formula	space group	case	method	remark	result
InMnI3	C2/m	-	PBEsol	not the ground state	V/N 37.8 Å³ per atom
TiCu8	I4/mmm	Mn at the Cu position (next to 10 Cu and 2 Ti), 1 in every 24 substituted	r²SCAN	-	substitution energy 0.00 eV
InAl2NP2	I-4m2	(100) surface, 9.4 Å film	HISS	-	calculated E_g^dir 1.586 eV
Zn4SbPN6	Cm	-	WC	-	ΔE_f -0.31 eV atom⁻¹
TiNb2As	I-4	-	PBEsol+DMFT	-	max. long-lived d moment (PM state) 0.127 μ_B; maximum instantaneous local moment of a d shell 1.749 μ_B; m*/m_band 1.141
Fe4ZnGa	C2/m	(110) slab, t_film = 14.0 Å	PBEsol	doubtful: the result may have an error that comes from the set-up or the analysis	maximum spin magnetic moment on a single atom 2.542 μ_B
RhZnSn	F-43m	(110) slab, t_film = 8.6 Å	PBEsol	-	E_vac − E_F 4.45 eV
NaCoF3	Pnma	(100) surface, 11.2 Å film	PBEsol+U	not the ground state	magnetic moment per atom 0.60 μB/atom
NbW2S3Se3	P3m1	Sb at the Nb position, 1 in every 4 substituted	rVV10	-	average DOS within approximately ±0.4 eV of the Fermi level 0.192 states/eV per atom
Sc4Co2Au	-	(0001) slab, roughly 14 angstroms thick, using the ordered phase's crystallographic axes, outermost scandium atoms replaced by yttrium	PBEsol	-	average DOS within approximately ±0.2 eV of the Fermi level 0.661 states/eV per atom
IrB3	P63/mmc	-	r²SCAN	-	V/N 8.5 Å³ per atom
SrMgHfZrSb4	P-1	-	PBEsol	-	mixing energy relative to Mg2HfZrSb4 and Sr2HfZrSb4 in the P2/m structure 23.75 meV per atom
In6Al2P5As3	P1	Sn at the P position (site 3 of 5), 1 in every 10 substituted	LDA	doubtful	total spin magnetic moment of the cell 0.187 μ_B; maximum spin magnetic moment on a single atom 0.053 μ_B
ScNbSi	I4/mmm	-	r²SCAN	-	V/N 18.5 Å³ per atom
MgSnPAs	I212121	Ca at the Mg position, 1 in every 10 substituted	RS-DDH	-	calculated widest band gap in the vicinity of the Fermi level 1.569 eV; calculated HOMO-LUMO energy gap ΔE_HL 1.569 eV
PtPdAgB	R3m	neutral Pd on the Ag site, 28-atom supercell	PBEsol	-	average DOS within approximately ±0.4 eV of the Fermi level 0.289 states/eV per atom